Calculated properties

| compound | symmetry | theory | remark | volume [Å³/atom] |
|---|---|---|---|---|
| ordered RbLiZn0.5Cd0.5Se2 | C222 | DFT (r2SCAN) | - | 25.7 |
| Ta3NbV | C2/m | DFT (r2SCAN) | - | 17.1 |
| Ti3MoNi2 | P4/mmm | DFT (r2SCAN) | - | 14.2 |
| MoRuIrO6 | P3m1 | DFT (r2SCAN) | - | 9.7 |
| Y3Pd2Ga | P4/mmm | SevenNet-l3i5 (machine-learned potential) | - | 22.3 |
| ordered Sr2Si0.5Ge0.5F8 | C2/m | DFT (PBEsol) | - | 14.4 |
| SnGe8C | Cm | hybrid DFT (HSE06) | - | 21.4 |
| Y3Au2Ge4 | C2/m | DFT (r2SCAN) | - | 21.3 |
| Ag3Al | P-6m2 | PET-OMat-S (machine-learned potential) | - | 17.3 |
| Hf2ZrN2 | R3m | PET-OMat-S (machine-learned potential) | - | 14.3 |
| AgInSn2 | P4/mmm | r2SCAN+SOC | - | 24.3 |
| Mg6STe4Se | C2 | DFT (r2SCAN) | - | 23.9 |
| Ag2CuAu3I8 | C2 | DFT (r2SCAN) | - | 34.4 |
| ZrIrPdAl | F-43m | DFT (r2SCAN) | - | 16.2 |
| beta-RbCrCl3 | C2/m | DFT (r2SCAN) | not the ground state | 27.1 |
| Zn2Cr3AlSe8 | R-3m | hybrid DFT (HSE06) | - | 21.0 |